{"formula": "reaction RuCp2* + O* → Ru(cyclo[CCHCHCHCH])(Cp)* + OH* on Ru(10-15)", "xc": "harmonic transition-state theory on optB88-vdW//rev-vdW-DF2", "remark": "the same calculation in rev-vdW-DF2 missed its lab check on barriers; a lower minimum lies just before the saddle", "log10(kf/s⁻¹) at 200 °C, per site at unit coverages": 1.9, "log10(kf/s⁻¹) at 300 °C, per site at unit coverages": 3.8, "log10(kf/s⁻¹) at 400 °C, per site at unit coverages": 5.2}
{"formula": "the reaction CH3CH2CH* → CH3CH2C* + H* on Mo(321)", "xc": "harmonic transition-state theory on optB88-vdW//rev-vdW-DF2", "remark": "the same calculation in rev-vdW-DF2 missed its lab check on barriers", "log10 of the forward rate constant in s⁻¹ at 200 °C": 10.1, "log10 of the forward rate constant in s⁻¹ at 300 °C": 10.6, "log10 of the forward rate constant in s⁻¹ at 400 °C": 10.9, "log10(k_rev/s⁻¹) at 300 °C, per site at unit coverages": 3.1}
{"formula": "formation of MoO2(NH2)* and Br* from MoO2(NH2)Br* on the Mo/N-terminated β-Mo2N(001) slab", "xc": "harmonic transition-state theory on optB88-vdW//rev-vdW-DF2", "remark": "the same calculation in rev-vdW-DF2 missed its lab check on barriers", "log10 of the forward rate constant in s⁻¹ at 200 °C": 10.3, "log10 of the forward rate constant in s⁻¹ at 300 °C": 10.7, "log10 of the forward rate constant in s⁻¹ at 400 °C": 11.0, "log10(k_rev/s⁻¹) at 300 °C, per site at unit coverages": 11.7}
{"formula": "dissociation of adsorbed SiH into adsorbed H and Si on the Ni-terminated δ-Ni2Si(100) surface (lattice parameters b < a < c)", "xc": "harmonic transition-state theory on r2SCAN+rVV10//rev-vdW-DF2", "remark": "the same calculation in rev-vdW-DF2 missed its lab check on barriers", "log10 of the forward rate constant in s⁻¹ at 200 °C": 10.7, "log10 of the forward rate constant in s⁻¹ at 300 °C": 11.1, "log10 of the forward rate constant in s⁻¹ at 400 °C": 11.5}
{"formula": "Langmuir–Hinshelwood step Zn(C2H5)* + RhF6* → Zn(C2H5)F* + RhF5* on Rh(111)", "xc": "harmonic transition-state theory on r2SCAN+rVV10//rev-vdW-DF2", "remark": "the same calculation in rev-vdW-DF2 missed its lab check on barriers; the energy of spin polarization is rev-vdW-DF2's; the saddle is only one stage's, and another may be higher; DFT didn't follow the whole path; the slab's lower magnetic state isn't used", "log10(kf/s⁻¹) at 200 °C, per site at unit coverages": 13.0, "log10(kf/s⁻¹) at 300 °C, per site at unit coverages": 13.1, "log10(kf/s⁻¹) at 400 °C, per site at unit coverages": 13.1}
{"formula": "hfac ligand transfer from SiH2OC(CF3)(CHC(CF3)(O))* to the Ir(111) surface to give SiH2*", "case": "hfac: hexafluoroacetylacetonate", "xc": "harmonic transition-state theory on optB88-vdW//rev-vdW-DF2", "remark": "the same calculation in rev-vdW-DF2 missed its lab check on barriers; a pose with a barely broken bond is lower; further bonds break past the saddle", "log10 of the forward rate constant in s⁻¹ at 200 °C": 6.0, "log10 of the forward rate constant in s⁻¹ at 300 °C": 7.3, "log10 of the forward rate constant in s⁻¹ at 400 °C": 8.2}